Calculated properties

1. Si-I, Ge–Au defect pair (Ge$_{Si}$–Au$_{Si}$), charge q = +1, electron spin 1, symmetry ≈ Cs: HSE06 (remark: the ground state is unsure) total spin-up minus spin-down population of the Au atoms 0.34 electrons, total spin-up minus spin-down population of the Ge atoms 0.03 electrons, total spin-up minus spin-down population of the Si atoms 1.62 electrons
2. 3C-GaP, substitutional Au on the Ga site (Au$_{Ga}$), q = -1, S = 1/2, approximate Cs symmetry: r2SCAN on HSE06 geometries total spin-up minus spin-down population of the Au atoms 0.21 electrons, total spin-up minus spin-down population of the Ga atoms 0.09 electrons, total spin-up minus spin-down population of the P atoms 0.69 electrons